Simulation summary

Formula, Symmetry, System, Functional, Remark, Result
MgCd2HgS4, P3m1, on the lattice of MgCd2HgSe4, DFT-r2SCAN, -, computed smallest direct gap 0.935 eV
Ga2CdS2Se2, No. 1, on the lattice of MnGa2S2Se2, DFT-HSE06, -, computed smallest direct gap 2.813 eV; shear modulus (Hill average) 22.81 GPa; Young's modulus (Hill average) 58.26 GPa; Poisson's ratio (Hill average) 0.277; longitudinal speed of sound in a polycrystal 3.971 km/s; transverse speed of sound in a polycrystal 2.205 km/s
Cu2CrGaO4, P-3m1, spins 120° spiral, DFT-HSE06, -, largest spin moment on one atom 2.857 μB; energy relative to the parallel start -9.297 meV per Cr atom
Zr3HfN4, No. 12, "+1.5% uniaxial strain along [100], other dimensions held", DFT-r2SCAN, -, mean distance to the nearest neighbour 2.266 Å; shortest distance from N to its first shell of neighbours 2.240 Å; longest distance from N to its first shell of neighbours 2.341 Å
WTa3B3, No. 160, on the lattice of Ta3WC3, DFT-PBEsol, -, computed band gap 0.00 eV
ZnHg2STe2, No. 119, -, optPBE-vdW, -, lowest optical phonon at the zone centre (negative if imaginary) 21.78 cm⁻¹
VCoSr2O6, No. 225, -, DFT-PBEsol, -, energy of formation -2.44 eV per atom
CuPt5P, No. 123, -0.75% biaxial strain in the (001) plane, vdW-DF-C09, -, "density of states within about 0.2 eV of the Fermi level 0.729 states/eV per atom; energy relative to the unstrained cell 1.657 meV/atom; mean in-plane stress, positive in tension -2.492 GPa"
CoVNaP2, No. 119, -, DFT-PBEsol, -, density 4.483 g/cm³; mean distance to the nearest neighbour 2.418 Å; lattice constant a 3.854 Å; lattice constant c 9.716 Å; mean distance from the Na site to its 20 nearest neighbours 3.184 Å
IrCo3N, No. 221, -, PET-OMat-S (machine-learned potential), without LO-TO splitting, top optical phonon 512 cm⁻¹
Mn4CoAl5, P4/mmm, -, WC, -, computed band gap 0.00 eV
C4H4N8, No. 14, -, r²SCAN+D4, doubtful, hole mass (harmonic mean over directions) 3.193 m_e
C4H4O2, P-1, -, optB88-vdW, -, computed band gap 3.79 eV
Rb2Si2Se5, No. 15, -2.4% biaxial strain in the (001) plane, DFT-PBEsol, -, volume 31.3 Å³ per atom
Cu5AgP, No. 123, -1.2% biaxial strain in the (100) plane, DFT (LDA), -, density of states within about 0.2 eV of the Fermi level 0.316 states/eV per atom
AgPt5, No. 65, -, DFT-PBEsol, -, volume 15.2 Å³ per atom